With r2SCAN+rVV10, we obtain for NiBa2P2 [C2/m, No. 12] a Ba 5d PDOS at EF (states/eV/Ba atom) of 0.25, a Ni 3d PDOS at EF (states/eV/Ni atom) of 1.24 and a P 3p PDOS at EF (states/eV/P atom) of 0.48.

With r2SCAN, we obtain for Eu2GeOsO8 [C2] a magnetic moment of 1.17 Bohr magnetons per atom.

Calculations on Cr2AcNaO8 [I-4m2, No. 119] with r2SCAN yield an electric field gradient Vzz at Na of 0.187 ×10²¹ V/m², a η of the EFG at Na of 0.00, a Na quadrupolar coupling constant CQ (absolute value) of 0.470 MHz, a highest zero-field quadrupole resonance frequency of the Na nuclei of 0.235 MHz, an electric field gradient Vzz at Ac of 0.64 ×10²¹ V/m² and a η of the EFG at Ac of 0.00.

With r2SCAN+rVV10, we obtain for NpBiLiS4 [Imma, No. 74] a hole effective mass along the c axis of 0.60 m0, a hole effective mass along b of 0.68 m0 and an a-axis hole effective mass of 1.4 m0.

Calculations on Sn3LaSe6 [P2_1/m, No. 11] with r2SCAN+rVV10 yield an intraband plasma frequency of 1.48 eV, a root mean square (RMS) electron velocity on the Fermi surface of 2.91 ×10⁵ m/s, an interconnect figure of merit ρλ of 69.2 ×10⁻¹⁶ Ω m², a ħω_p,min of 0.95 eV, a maximum Drude plasma frequency of 1.92 eV and a ρ × λ (best axis) of 41.2 ×10⁻¹⁶ Ω m².

Calculations on Ni5LiNa4O10 [C2/m, No. 12] with HSE06 yield a maximum magnitude of the atomic-sphere moment μ(Ni) of 0.92 μB and a maximum magnitude of the atomic-sphere moment μ(O) of 0.14 μB.

With r2SCAN, we obtain for AlCuMn [P4/nmm, No. 129] (remark: With all its spins parallel, the crystal lies 31 meV per spin above this order in r2SCAN, which is far more than in the model. So its spins don't follow the model, and none of these values can be relied on) a ⟨μ_spin(Mn)⟩ including induced moments of 3.18 μB.

Calculations on Pt5AlSi [P4/mmm] with r2SCAN yield a real relative permittivity (n² − k²) at 633 nm of -2.9 and an imaginary dielectric function ε2(633 nm) of 29.

With r2SCAN shifted to the HSE06 gap, we obtain for Na2Li2P2S6 [C2/m] a n∞ of 2.08, an ε∞ of 4.31, a RI at 589 nm of 2.15, a long-wavelength birefringence of 0.134, a birefringence at 589 nm of 0.144 and an Abbe number Vd of 21.

With r2SCAN, we obtain for Zn2AgRh [P4/mmm, No. 123] a G-modulus of 60.9 GPa, an elastic modulus of 161 GPa, a Poisson's ratio of 0.32, a volumetric mass density of 9.97 g/cm^3, a K of 152 GPa and a universal anisotropy index A^U of 1.2.

Calculations on SrMg2Ir [Cmcm] with r2SCAN (remark: metallic, and in good metals electrons carry most of the heat) yield a Pugh's ratio B/G of 1.68, a longitudinal sound velocity of 3.86 km/s, a shear-wave speed cs of 2.22 km/s, an average acoustic velocity of 2.47 km/s, a Debye temperature θD of 254 K and a glass limit of κ_lat of 0.55 W/m·K.

With r2SCAN, we obtain for NiCuGa6 [Cmmm] a reflectance at 450 nm of 71 %, a reflectance at 550 nm of 70 %, a reflectance at 633 nm of 67 % and a reflectance at 650 nm of 66 %.